Ba3Sr2Au4Zn2 (P-3m1, no. 164)
functional: r2SCAN+rVV10
d_NN(Au–Zn): 2.65 angstrom
d_NN(Sr–Au): 3.10 angstrom
d_NN(Ba–Au): 3.31 angstrom
d_NN(Ba–Zn): 3.47 angstrom

BaLa2MnS5 (I4/mcm, no. 140)
functional: r²SCAN
d_NN(Mn–S): 2.34 angstrom
d_NN(La–S): 2.82 angstrom
d_NN(Ba–S): 3.44 angstrom